Relaxed structures from a DFT study of the reaction O-Zr(NMe2)3* + H2O → O-Zr(NMe2)2(OH)* + HNMe2 (co-reactant's ligand exchange; following O-H* + Zr(NMe2)4 → O-Zr(NMe2)3* + HNMe2; the grafted Zr is bonded to two O and one OH of the surface) on hydroxylated monoclinic HfO2(001), with 7.6 bridging OH per nm²

They can include metastable forms, forms that only their symmetry keeps from distorting, and reference structures, such as a clean host or a free molecule. Many lattices were held, and may come from another functional. Learned potentials proposed many of the starting structures, and made any amorphous part.

A slab (6 C, 33 H, 32 Hf, 3 N, 72 O and 1 Zr atoms), relaxed in r2SCAN+rVV10 with the first 36 atoms held:
147
Lattice="10.179 0 0 0 10.3684 0 0 0 27.5" pbc="T T F"
H 3.292 1.962 6
H 8.381 1.962 6.001
H 3.289 7.146 6
H 8.379 7.145 6
O 3.831 1.323 6.473
O 8.92 1.323 6.473
O 3.829 6.508 6.472
O 8.919 6.507 6.472
H 0.565 0.193 6.641
H 5.654 0.192 6.641
H 0.564 5.377 6.64
H 5.653 5.374 6.643
O 4.339 3.886 6.775
O 9.429 3.885 6.775
O 4.34 9.069 6.774
O 9.429 9.069 6.774
O 1.188 0.791 7.1
O 6.277 0.791 7.099
O 1.187 5.975 7.099
O 6.276 5.973 7.1
Hf 2.993 4.966 7.691
Hf 8.083 4.966 7.691
Hf 2.994 10.15 7.691
Hf 8.083 10.15 7.691
Hf 5.069 2.405 7.925
Hf 10.159 2.406 7.924
Hf 5.069 7.59 7.924
Hf 10.158 7.59 7.924
O 1.733 3.438 8.218
O 6.823 3.437 8.218
O 1.733 8.621 8.218
O 6.823 8.621 8.218
O 3.591 1.225 9.029
O 8.681 1.225 9.029
O 3.591 6.409 9.028
O 8.681 6.409 9.028
O 4.036 3.889 9.309
O 9.121 3.888 9.312
O 4.033 9.071 9.302
O 9.124 9.07 9.303
O 0.815 1.643 9.826
O 5.897 1.655 9.832
O 0.811 6.826 9.828
O 5.899 6.836 9.84
Hf 2.464 2.771 10.194
Hf 7.546 2.782 10.203
Hf 2.462 7.952 10.189
Hf 7.557 7.956 10.196
Hf 4.695 0.217 10.644
Hf 9.783 0.218 10.647
Hf 4.712 5.395 10.661
Hf 9.782 5.403 10.654
O 1.297 4.264 10.934
O 1.288 9.436 10.937
O 6.392 9.453 10.923
O 6.402 4.276 10.952
O 3.125 1.325 11.586
O 8.214 1.332 11.592
O 3.131 6.512 11.595
O 8.215 6.509 11.605
O 3.619 3.835 11.865
O 8.712 3.849 11.885
O 3.612 9.027 11.851
O 8.71 9.01 11.859
O 0.35 0.901 12.514
O 5.445 0.892 12.518
O 0.362 6.087 12.527
O 5.439 6.066 12.557
Hf 2.048 4.944 12.796
Hf 2.038 10.13 12.8
Hf 7.146 10.13 12.794
Hf 7.172 4.964 12.861
Hf 4.273 7.595 13.24
Hf 4.29 2.388 13.254
Hf 9.358 2.403 13.265
Hf 9.35 7.562 13.279
O 0.871 3.488 13.591
O 5.976 3.483 13.59
O 0.845 8.681 13.638
O 5.941 8.686 13.585
O 2.719 1.259 14.138
O 7.787 1.281 14.153
O 2.688 6.466 14.163
O 7.799 6.487 14.189
O 3.174 3.936 14.425
O 3.155 9.122 14.409
O 8.252 9.134 14.399
O 8.296 3.97 14.498
O 10.106 1.689 15.193
O 4.99 1.765 15.246
O 4.939 6.989 15.242
O 10.085 6.926 15.303
Hf 1.624 2.763 15.493
Hf 6.774 2.774 15.501
Hf 1.665 7.936 15.501
Hf 6.754 7.926 15.5
Hf 3.779 5.402 15.706
Hf 3.738 0.221 15.753
Hf 8.819 0.204 15.754
Hf 8.908 5.39 16.039
O 5.57 4.443 16.218
O 0.479 9.579 16.304
O 5.544 9.587 16.302
O 0.51 4.23 16.362
H 6.205 5.123 16.585
O 2.427 1.332 16.702
O 7.476 1.277 16.693
O 2.36 6.383 16.735
O 7.31 6.425 16.691
H 1.098 10.198 16.745
H 6.177 10.207 16.725
O 7.979 9.011 16.921
O 7.903 3.785 17.025
O 3.02 3.88 17.031
O 2.892 8.996 16.952
H 3.522 3.148 17.409
H 3.467 8.396 17.438
H 8.512 8.392 17.426
H 8.285 3.074 17.546
H 0.136 7.861 17.947
H 9.857 2.351 18.029
Zr 1.435 4.925 18.199
N 9.621 5.869 18.311
H 4.341 6.562 18.42
H 0.753 1.15 18.746
C 9.797 7.27 18.708
C 0.236 2.104 18.94
H 8.821 7.733 18.928
H 7.688 5.646 19.16
N 1.178 3.155 19.267
H 8.704 4.199 19.28
C 8.714 5.286 19.319
C 3.926 6.637 19.433
N 2.688 5.911 19.544
H 0.196 7.37 19.639
H 3.805 7.71 19.669
H 9.687 1.928 19.75
H 2.648 1.765 19.875
H 4.698 6.247 20.118
C 2.127 2.661 20.25
H 9.031 5.576 20.332
H 2.877 3.42 20.482
C 2.176 5.96 20.901
H 1.237 5.396 20.985
H 1.627 2.374 21.19
H 1.972 6.994 21.226
H 2.879 5.522 21.629

A slab (6 C, 33 H, 32 Hf, 3 N, 72 O and 1 Zr atoms), relaxed in r2SCAN+rVV10 with the first 36 atoms held:
147
Lattice="10.179 0 0 0 10.3684 0 0 0 30" pbc="T T F"
H 3.292 1.962 6
H 8.381 1.962 6.001
H 3.289 7.146 6
H 8.379 7.145 6
O 3.831 1.323 6.473
O 8.92 1.323 6.473
O 3.829 6.508 6.472
O 8.919 6.507 6.472
H 0.565 0.193 6.641
H 5.654 0.192 6.641
H 0.564 5.377 6.64
H 5.653 5.374 6.643
O 4.339 3.886 6.775
O 9.429 3.885 6.775
O 4.34 9.069 6.774
O 9.429 9.069 6.774
O 1.188 0.791 7.1
O 6.277 0.791 7.099
O 1.187 5.975 7.099
O 6.276 5.973 7.1
Hf 2.993 4.966 7.691
Hf 8.083 4.966 7.691
Hf 2.994 10.15 7.691
Hf 8.083 10.15 7.691
Hf 5.069 2.405 7.925
Hf 10.159 2.406 7.925
Hf 5.069 7.59 7.924
Hf 10.158 7.59 7.924
O 1.733 3.438 8.218
O 6.823 3.437 8.218
O 1.733 8.621 8.218
O 6.823 8.621 8.218
O 3.591 1.225 9.029
O 8.681 1.225 9.029
O 3.591 6.409 9.028
O 8.681 6.409 9.028
O 4.036 3.889 9.31
O 9.121 3.888 9.313
O 4.033 9.071 9.303
O 9.124 9.07 9.303
O 0.816 1.642 9.825
O 5.897 1.655 9.832
O 0.812 6.825 9.827
O 5.899 6.835 9.84
Hf 2.465 2.771 10.194
Hf 7.546 2.781 10.203
Hf 2.463 7.951 10.189
Hf 7.557 7.955 10.196
Hf 4.695 0.217 10.644
Hf 9.784 0.218 10.646
Hf 4.712 5.395 10.662
Hf 9.783 5.402 10.654
O 1.297 4.263 10.936
O 1.289 9.435 10.938
O 6.393 9.453 10.923
O 6.403 4.275 10.952
O 3.126 1.325 11.587
O 8.215 1.331 11.592
O 3.132 6.512 11.597
O 8.216 6.508 11.605
O 3.62 3.835 11.867
O 8.712 3.848 11.886
O 3.612 9.027 11.852
O 8.709 9.009 11.859
O 0.351 0.901 12.514
O 5.446 0.893 12.517
O 0.362 6.086 12.527
O 5.44 6.066 12.557
Hf 2.048 4.943 12.797
Hf 2.039 10.128 12.801
Hf 7.146 10.129 12.793
Hf 7.172 4.964 12.862
Hf 4.274 7.594 13.241
Hf 4.29 2.388 13.255
Hf 9.358 2.403 13.265
Hf 9.35 7.56 13.278
O 0.871 3.487 13.594
O 5.977 3.483 13.592
O 0.845 8.679 13.64
O 5.942 8.684 13.585
O 2.72 1.258 14.139
O 7.787 1.281 14.153
O 2.689 6.464 14.166
O 7.798 6.489 14.187
O 3.174 3.933 14.428
O 3.155 9.121 14.409
O 8.253 9.133 14.398
O 8.296 3.97 14.499
O 10.107 1.687 15.194
O 4.991 1.764 15.246
O 4.941 6.986 15.242
O 10.088 6.92 15.304
Hf 1.624 2.762 15.495
Hf 6.775 2.772 15.502
Hf 1.665 7.934 15.501
Hf 6.756 7.923 15.5
Hf 3.78 5.4 15.708
Hf 3.739 0.219 15.754
Hf 8.819 0.202 15.753
Hf 8.911 5.386 16.044
O 5.572 4.443 16.219
O 0.478 9.577 16.306
O 5.546 9.586 16.3
O 0.512 4.227 16.368
H 6.207 5.123 16.585
O 2.43 1.332 16.703
O 7.478 1.274 16.694
O 2.361 6.382 16.74
O 7.311 6.42 16.69
H 1.097 10.195 16.748
H 6.179 10.206 16.723
O 7.98 9.008 16.92
O 7.905 3.779 17.027
O 3.022 3.881 17.037
O 2.892 8.995 16.951
H 3.521 3.146 17.413
H 3.461 8.397 17.445
H 8.513 8.39 17.426
H 8.29 3.062 17.538
H 0.126 7.864 17.965
H 9.879 2.349 18.06
Zr 1.441 4.931 18.206
N 9.622 5.866 18.317
H 4.329 6.578 18.428
C 9.783 7.268 18.719
H 0.797 1.16 18.766
H 8.799 7.721 18.929
C 0.268 2.106 18.965
H 7.692 5.623 19.162
N 1.199 3.169 19.29
H 8.719 4.184 19.276
C 8.72 5.27 19.321
C 3.914 6.66 19.44
N 2.679 5.929 19.559
H 0.17 7.369 19.657
H 3.789 7.734 19.669
H 9.728 1.921 19.78
H 2.682 1.795 19.906
H 4.688 6.279 20.128
C 2.15 2.688 20.277
H 9.034 5.559 20.335
H 2.892 3.455 20.508
C 2.175 5.987 20.918
H 1.244 5.413 21.014
H 1.65 2.398 21.216
H 1.963 7.023 21.234
H 2.889 5.566 21.646

A slab (6 C, 35 H, 32 Hf, 3 N, 73 O and 1 Zr atoms), relaxed in r2SCAN+rVV10 with the first 36 atoms held:
150
Lattice="10.179 0 0 0 10.3684 0 0 0 30" pbc="T T F"
H 3.292 1.962 6
H 8.381 1.962 6.001
H 3.289 7.146 6
H 8.379 7.145 6
O 3.831 1.323 6.473
O 8.92 1.324 6.473
O 3.829 6.508 6.472
O 8.919 6.507 6.472
H 0.565 0.193 6.641
H 5.654 0.192 6.641
H 0.564 5.377 6.64
H 5.653 5.374 6.643
O 4.339 3.886 6.775
O 9.429 3.885 6.775
O 4.34 9.07 6.774
O 9.429 9.07 6.774
O 1.188 0.791 7.1
O 6.277 0.791 7.099
O 1.187 5.975 7.099
O 6.276 5.973 7.1
Hf 2.993 4.966 7.691
Hf 8.083 4.966 7.691
Hf 2.994 10.15 7.691
Hf 8.083 10.15 7.691
Hf 5.069 2.406 7.925
Hf 10.158 2.406 7.924
Hf 5.069 7.59 7.924
Hf 10.158 7.59 7.924
O 1.733 3.438 8.218
O 6.823 3.437 8.218
O 1.733 8.621 8.218
O 6.823 8.621 8.218
O 3.591 1.225 9.029
O 8.681 1.225 9.029
O 3.592 6.409 9.028
O 8.681 6.409 9.028
O 4.034 3.89 9.313
O 9.126 3.887 9.312
O 4.032 9.072 9.299
O 9.125 9.07 9.299
O 0.814 1.642 9.821
O 5.894 1.661 9.84
O 0.816 6.821 9.827
O 5.892 6.844 9.848
Hf 2.459 2.775 10.196
Hf 7.546 2.785 10.203
Hf 2.466 7.949 10.188
Hf 7.56 7.952 10.192
Hf 4.693 0.216 10.643
Hf 9.778 0.22 10.642
Hf 4.71 5.394 10.665
Hf 9.797 5.396 10.659
O 6.411 4.293 10.934
O 1.285 9.435 10.929
O 6.391 9.455 10.915
O 1.303 4.257 10.959
O 3.124 1.327 11.58
O 8.209 1.328 11.59
O 3.127 6.508 11.607
O 8.223 6.501 11.598
O 3.609 9.011 11.841
O 3.623 3.84 11.874
O 8.716 3.845 11.88
O 8.702 9.006 11.85
O 0.36 0.918 12.498
O 5.419 0.863 12.535
O 0.372 6.088 12.534
O 5.425 6.042 12.577
Hf 2.073 4.958 12.838
Hf 2.042 10.135 12.776
Hf 7.13 10.116 12.788
Hf 7.17 4.958 12.857
Hf 4.295 2.41 13.254
Hf 9.357 2.401 13.254
Hf 9.332 7.546 13.262
Hf 4.258 7.578 13.252
O 6.035 3.41 13.529
O 0.864 3.508 13.621
O 0.812 8.708 13.628
O 5.937 8.658 13.582
O 2.717 1.275 14.12
O 7.795 1.263 14.14
O 2.692 6.481 14.202
O 7.764 6.493 14.159
O 3.146 9.133 14.371
O 8.244 9.118 14.388
O 3.203 3.967 14.457
O 8.324 3.969 14.499
O 10.092 1.671 15.186
O 4.982 1.783 15.259
O 10.055 6.91 15.281
O 4.92 7.019 15.308
Hf 1.623 2.731 15.466
Hf 6.8 2.734 15.466
Hf 6.769 7.895 15.486
Hf 1.623 7.961 15.459
Hf 3.737 0.218 15.712
Hf 8.824 0.173 15.741
Hf 3.829 5.414 15.866
O 5.651 4.433 16.046
Hf 8.958 5.335 16.066
O 5.551 9.582 16.268
O 0.466 9.562 16.368
O 0.524 4.173 16.492
H 6.258 5.098 16.48
O 2.338 1.209 16.662
O 7.484 1.236 16.684
O 2.228 6.441 16.711
O 7.36 6.381 16.684
H 1.113 10.243 16.684
H 6.18 10.212 16.683
O 2.899 3.681 16.94
O 2.954 8.966 16.901
O 7.968 8.982 16.915
O 7.906 3.726 17.022
H 3.707 8.362 16.954
H 8.547 8.354 17.349
H 3.474 3.048 17.382
H 8.343 2.991 17.463
Zr 1.65 5.026 18.141
N 4.091 5.492 18.223
H 9.983 7.896 18.232
N 9.694 5.8 18.346
H 5.689 6.894 18.417
H 4.087 7.62 18.388
H 0.827 2.349 18.598
H 5.947 4.505 18.605
H 4.55 3.44 18.681
C 4.645 6.744 18.732
C 9.421 7.148 18.808
H 8.345 7.37 18.761
C 4.889 4.458 18.893
H 9.215 3.867 19.113
C 9.01 4.919 19.31
H 7.923 5.064 19.267
H 2.724 7.27 19.426
C 1.252 2.466 19.604
H 2.04 1.701 19.692
O 1.931 6.761 19.651
H 1.199 7.391 19.7
N 1.766 3.807 19.813
H 4.653 6.769 19.838
H 9.665 7.285 19.882
H 4.834 4.574 19.985
H 0.458 2.219 20.328
H 9.354 5.129 20.334
C 2.331 3.946 21.132
H 3.15 3.229 21.307
H 2.724 4.955 21.277
H 1.574 3.762 21.913

A slab (6 C, 35 H, 32 Hf, 3 N, 73 O and 1 Zr atoms), relaxed in r2SCAN+rVV10 with the first 36 atoms held:
150
Lattice="10.179 0 0 0 10.3684 0 0 0 30" pbc="T T F"
H 3.292 1.962 6
H 8.381 1.962 6.001
H 3.289 7.146 6
H 8.379 7.145 6
O 3.831 1.323 6.473
O 8.92 1.324 6.473
O 3.829 6.508 6.472
O 8.919 6.507 6.472
H 0.565 0.193 6.641
H 5.654 0.192 6.641
H 0.564 5.377 6.64
H 5.653 5.374 6.643
O 4.339 3.886 6.775
O 9.429 3.885 6.775
O 4.34 9.07 6.774
O 9.429 9.07 6.774
O 1.188 0.791 7.1
O 6.277 0.791 7.099
O 1.187 5.975 7.099
O 6.276 5.973 7.1
Hf 2.993 4.966 7.691
Hf 8.083 4.966 7.691
Hf 2.994 10.15 7.691
Hf 8.083 10.15 7.691
Hf 5.069 2.406 7.925
Hf 10.158 2.406 7.924
Hf 5.069 7.59 7.924
Hf 10.158 7.59 7.924
O 1.733 3.438 8.218
O 6.823 3.437 8.218
O 1.733 8.621 8.218
O 6.823 8.621 8.218
O 3.591 1.225 9.029
O 8.681 1.225 9.029
O 3.592 6.409 9.028
O 8.681 6.409 9.028
O 4.035 3.89 9.311
O 9.124 3.887 9.313
O 4.034 9.072 9.298
O 9.123 9.07 9.301
O 0.812 1.645 9.823
O 5.897 1.656 9.836
O 0.814 6.823 9.829
O 5.896 6.839 9.844
Hf 2.46 2.774 10.195
Hf 7.546 2.784 10.203
Hf 2.467 7.949 10.187
Hf 7.558 7.954 10.194
Hf 4.694 0.217 10.643
Hf 9.778 0.22 10.642
Hf 4.711 5.394 10.663
Hf 9.796 5.397 10.659
O 6.407 4.285 10.943
O 1.289 9.44 10.922
O 6.387 9.449 10.924
O 1.304 4.26 10.953
O 3.125 1.326 11.579
O 8.208 1.33 11.593
O 3.129 6.506 11.605
O 8.22 6.504 11.602
O 3.612 9.01 11.837
O 3.626 3.838 11.87
O 8.713 3.847 11.885
O 8.7 9.012 11.853
O 0.357 0.914 12.499
O 5.425 0.875 12.53
O 0.367 6.083 12.534
O 5.434 6.053 12.569
Hf 2.073 4.958 12.83
Hf 2.043 10.135 12.771
Hf 7.13 10.12 12.795
Hf 7.17 4.96 12.86
Hf 4.299 2.413 13.257
Hf 9.353 2.397 13.257
Hf 9.331 7.549 13.262
Hf 4.266 7.581 13.251
O 6.024 3.434 13.557
O 0.867 3.498 13.607
O 0.824 8.692 13.606
O 5.932 8.673 13.601
O 2.725 1.275 14.117
O 7.787 1.268 14.15
O 2.701 6.486 14.196
O 7.765 6.485 14.176
O 3.199 3.979 14.443
O 3.147 9.135 14.36
O 8.242 9.12 14.397
O 8.321 3.969 14.51
O 10.094 1.668 15.177
O 4.991 1.773 15.259
O 10.047 6.922 15.256
O 4.925 7.007 15.311
Hf 1.633 2.715 15.445
Hf 1.628 7.947 15.443
Hf 6.793 2.755 15.49
Hf 6.768 7.9 15.506
Hf 3.752 0.197 15.71
Hf 8.822 0.182 15.747
Hf 3.799 5.427 15.87
Hf 8.948 5.362 16.047
O 5.621 4.435 16.11
O 0.481 9.581 16.304
O 5.56 9.581 16.302
O 0.508 4.149 16.462
H 6.236 5.093 16.535
H 1.129 10.252 16.637
O 2.365 1.203 16.656
O 7.494 1.264 16.7
O 2.139 6.372 16.681
O 7.37 6.4 16.707
H 6.187 10.209 16.721
O 2.947 3.656 16.894
O 2.938 8.946 16.88
O 7.988 8.985 16.931
O 7.903 3.774 17.055
H 3.65 8.365 17.169
H 3.434 2.955 17.344
H 8.552 8.346 17.373
H 8.319 3.019 17.484
H 0.233 7.944 17.936
Zr 1.61 4.901 18.111
H 9.871 2.434 18.23
N 3.88 5.532 18.281
N 9.812 5.93 18.312
H 4.834 3.639 18.549
H 4.917 7.379 18.602
H 0.838 1.171 18.671
H 5.891 5.025 18.74
C 9.924 7.332 18.697
H 3.138 7.473 18.709
C 4.87 4.665 18.924
C 4.005 6.843 18.922
H 8.935 7.757 18.931
C 0.362 2.096 19.026
H 8.936 4.219 19.243
H 7.9 5.651 19.18
N 1.359 3.114 19.327
C 8.934 5.306 19.313
H 2.962 1.731 19.501
H 0.327 7.477 19.629
H 9.927 1.846 19.907
H 4.723 4.636 20.015
H 4.068 6.743 20.015
C 2.43 2.493 20.096
H 9.239 5.577 20.339
H 3.16 3.233 20.433
O 1.734 5.453 20.421
H 1.297 4.549 20.462
H 1.114 6.094 20.789
H 2.041 1.98 20.991

A slab (6 C, 35 H, 32 Hf, 3 N, 73 O and 1 Zr atoms), relaxed in r2SCAN+rVV10 with the first 36 atoms held:
150
Lattice="10.179 0 0 0 10.3684 0 0 0 30" pbc="T T F"
H 3.292 1.962 6
H 8.381 1.962 6.001
H 3.289 7.146 6
H 8.379 7.145 6
O 3.831 1.323 6.473
O 8.92 1.324 6.473
O 3.829 6.508 6.472
O 8.919 6.507 6.472
H 0.565 0.193 6.641
H 5.654 0.192 6.641
H 0.564 5.377 6.64
H 5.653 5.374 6.643
O 4.339 3.886 6.775
O 9.429 3.885 6.775
O 4.34 9.07 6.774
O 9.429 9.07 6.774
O 1.188 0.791 7.1
O 6.277 0.791 7.099
O 1.187 5.975 7.099
O 6.276 5.973 7.1
Hf 2.993 4.966 7.691
Hf 8.083 4.966 7.691
Hf 2.994 10.15 7.691
Hf 8.083 10.15 7.691
Hf 5.069 2.406 7.925
Hf 10.158 2.406 7.924
Hf 5.069 7.59 7.924
Hf 10.158 7.59 7.924
O 1.733 3.438 8.218
O 6.823 3.437 8.218
O 1.733 8.621 8.218
O 6.823 8.621 8.218
O 3.591 1.225 9.029
O 8.681 1.225 9.029
O 3.592 6.409 9.028
O 8.681 6.409 9.028
O 4.034 3.89 9.315
O 9.125 3.887 9.313
O 4.034 9.072 9.297
O 9.124 9.07 9.299
O 0.812 1.645 9.821
O 5.897 1.657 9.837
O 0.816 6.821 9.828
O 5.894 6.839 9.846
Hf 2.459 2.773 10.196
Hf 7.546 2.784 10.204
Hf 2.467 7.949 10.186
Hf 7.558 7.953 10.192
Hf 4.693 0.217 10.642
Hf 9.777 0.221 10.641
Hf 4.711 5.394 10.667
Hf 9.798 5.395 10.658
O 6.406 4.283 10.945
O 1.288 9.44 10.92
O 6.387 9.451 10.921
O 1.305 4.257 10.96
O 3.125 1.327 11.578
O 8.208 1.33 11.592
O 3.128 6.507 11.609
O 8.224 6.501 11.598
O 3.612 9.011 11.834
O 8.699 9.011 11.848
O 3.624 3.84 11.884
O 8.715 3.846 11.883
O 0.358 0.917 12.496
O 5.422 0.875 12.534
O 0.371 6.083 12.532
O 5.432 6.049 12.572
Hf 2.071 4.955 12.838
Hf 2.044 10.138 12.768
Hf 7.128 10.119 12.791
Hf 7.173 4.957 12.864
Hf 4.265 7.581 13.247
Hf 4.297 2.413 13.264
Hf 9.354 2.399 13.258
Hf 9.329 7.546 13.254
O 6.024 3.432 13.561
O 0.868 3.501 13.62
O 0.822 8.694 13.604
O 5.93 8.67 13.594
O 2.729 1.27 14.117
O 7.787 1.266 14.146
O 2.7 6.481 14.206
O 7.758 6.495 14.16
O 3.146 9.13 14.354
O 8.24 9.116 14.387
O 3.197 3.969 14.475
O 8.325 3.967 14.507
O 10.096 1.657 15.172
O 10.049 6.92 15.245
O 4.989 1.779 15.275
O 4.923 7.01 15.307
Hf 1.622 7.949 15.435
Hf 1.616 2.733 15.47
Hf 6.802 2.752 15.489
Hf 6.775 7.887 15.498
Hf 3.75 0.198 15.698
Hf 8.823 0.169 15.736
Hf 3.811 5.432 15.872
O 5.623 4.424 16.112
Hf 8.977 5.361 16.078
O 0.488 9.582 16.295
O 5.56 9.578 16.286
O 0.491 4.113 16.489
H 6.242 5.095 16.521
H 1.146 10.259 16.599
O 2.352 1.192 16.653
O 7.501 1.251 16.693
O 2.134 6.371 16.699
O 7.356 6.375 16.693
H 6.19 10.209 16.698
O 2.944 8.945 16.868
O 7.996 8.966 16.919
O 2.921 3.657 16.972
O 7.92 3.755 17.056
H 3.68 8.369 17.104
H 3.569 3.021 17.293
H 8.453 3.011 17.357
H 8.536 8.342 17.411
H 0.247 7.983 17.934
H 0.486 1.367 18.081
Zr 1.67 4.986 18.164
N 3.973 5.59 18.225
N 9.824 5.957 18.24
H 4.891 3.677 18.509
H 5.053 7.421 18.502
C 9.959 7.344 18.687
H 3.276 7.543 18.668
H 5.952 5.041 18.779
C 4.142 6.902 18.846
H 9.346 2.269 18.877
C 4.915 4.697 18.901
H 2.783 1.646 18.959
C 0.156 1.832 19.011
H 8.977 7.766 18.963
H 8.962 4.221 19.132
C 9.026 5.297 19.29
H 7.995 5.677 19.269
N 1.134 2.861 19.393
H 0.389 7.405 19.603
H 0.079 1.05 19.777
C 2.394 2.214 19.807
H 4.251 6.811 19.941
H 4.707 4.65 19.984
H 3.11 2.976 20.118
O 1.778 5.364 20.144
H 0.785 3.365 20.207
H 9.455 5.49 20.282
H 2.23 1.522 20.642
H 2.481 5.867 20.56

A slab (6 C, 35 H, 32 Hf, 3 N, 73 O and 1 Zr atoms), relaxed in r2SCAN+rVV10 with the first 36 atoms held:
150
Lattice="10.179 0 0 0 10.3684 0 0 0 30" pbc="T T F"
H 3.292 1.962 6
H 8.381 1.962 6.001
H 3.289 7.146 6
H 8.379 7.145 6
O 3.831 1.323 6.473
O 8.92 1.323 6.473
O 3.829 6.508 6.472
O 8.919 6.507 6.472
H 0.565 0.193 6.641
H 5.654 0.192 6.641
H 0.564 5.377 6.64
H 5.653 5.374 6.643
O 4.339 3.886 6.775
O 9.429 3.885 6.775
O 4.34 9.069 6.774
O 9.429 9.069 6.774
O 1.188 0.791 7.1
O 6.277 0.791 7.099
O 1.187 5.975 7.099
O 6.276 5.973 7.1
Hf 2.993 4.966 7.691
Hf 8.083 4.966 7.691
Hf 2.994 10.15 7.691
Hf 8.083 10.15 7.691
Hf 5.069 2.405 7.925
Hf 10.159 2.406 7.925
Hf 5.069 7.59 7.924
Hf 10.158 7.59 7.924
O 1.733 3.438 8.218
O 6.823 3.437 8.218
O 1.733 8.621 8.218
O 6.823 8.621 8.218
O 3.591 1.225 9.029
O 8.681 1.225 9.029
O 3.591 6.409 9.028
O 8.681 6.409 9.028
O 4.034 3.889 9.313
O 9.126 3.889 9.312
O 4.032 9.071 9.299
O 9.125 9.069 9.299
O 0.816 1.641 9.822
O 5.895 1.662 9.835
O 0.815 6.821 9.828
O 5.894 6.843 9.845
Hf 2.46 2.775 10.197
Hf 7.547 2.783 10.2
Hf 2.464 7.952 10.188
Hf 7.56 7.953 10.194
Hf 4.693 0.218 10.641
Hf 9.783 0.217 10.641
Hf 4.713 5.395 10.662
Hf 9.791 5.399 10.661
O 6.414 4.292 10.932
O 1.283 9.43 10.937
O 6.398 9.462 10.906
O 1.3 4.26 10.954
O 3.123 1.33 11.585
O 8.216 1.332 11.586
O 3.128 6.513 11.609
O 8.219 6.506 11.612
O 3.608 9.027 11.839
O 3.621 3.842 11.878
O 8.719 3.847 11.881
O 8.709 9.006 11.852
O 0.356 0.908 12.501
O 5.429 0.875 12.519
O 0.37 6.088 12.538
O 5.438 6.053 12.557
Hf 2.065 4.95 12.827
Hf 2.038 10.13 12.793
Hf 7.144 10.131 12.777
Hf 7.169 4.952 12.854
Hf 4.267 7.588 13.234
Hf 4.285 2.394 13.253
Hf 9.37 2.404 13.258
Hf 9.343 7.554 13.276
O 6.018 3.42 13.524
O 0.879 3.496 13.61
O 0.823 8.692 13.649
O 5.946 8.676 13.558
O 2.712 1.265 14.133
O 7.81 1.268 14.138
O 2.682 6.476 14.207
O 7.789 6.474 14.203
O 3.144 9.124 14.383
O 8.245 9.128 14.383
O 3.191 3.96 14.471
O 8.306 3.962 14.491
O 5.001 1.745 15.225
O 10.128 1.67 15.18
O 4.937 7.012 15.198
O 10.049 6.928 15.309
Hf 6.788 2.735 15.457
Hf 1.625 2.779 15.501
Hf 1.639 7.929 15.498
Hf 6.752 7.929 15.468
Hf 3.738 0.215 15.724
Hf 8.845 0.184 15.737
Hf 3.792 5.464 15.804
O 5.59 4.398 16.047
Hf 8.875 5.382 16.043
O 0.498 9.574 16.347
O 5.556 9.588 16.269
O 0.433 4.182 16.395
H 6.216 5.064 16.44
O 2.433 1.323 16.693
O 7.512 1.256 16.678
O 7.235 6.399 16.71
H 1.125 10.22 16.738
H 6.191 10.209 16.688
O 2.219 6.361 16.771
O 2.958 8.955 16.911
O 7.986 8.984 16.887
O 7.856 3.767 17.024
O 3.011 3.894 17.064
H 3.638 8.356 17.25
H 8.339 3.027 17.407
H 3.482 3.123 17.403
H 8.497 8.389 17.44
O 4.678 6.308 17.804
H 5.656 6.278 17.876
H 0.016 7.877 18.027
Zr 1.395 4.906 18.205
N 9.575 5.853 18.291
H 9.635 2.337 18.601
H 4.228 6.04 18.63
H 0.745 1.124 18.66
C 9.648 7.244 18.734
H 2.471 7.908 18.846
H 8.634 7.646 18.898
H 2.931 1.684 19.148
C 0.346 2.024 19.156
N 1.339 3.075 19.211
H 8.791 4.089 19.217
C 8.779 5.171 19.326
H 7.728 5.492 19.274
H 10.156 7.331 19.703
C 2.575 2.536 19.751
H 3.364 3.296 19.779
N 2.325 6.018 19.781
C 2.622 7.442 19.818
H 3.659 7.643 20.142
H 0.01 1.724 20.162
H 9.163 5.414 20.329
H 1.976 7.964 20.544
H 2.445 2.174 20.784
C 2.395 5.512 21.149
H 2.066 4.476 21.211
H 3.416 5.583 21.562
H 1.748 6.106 21.814
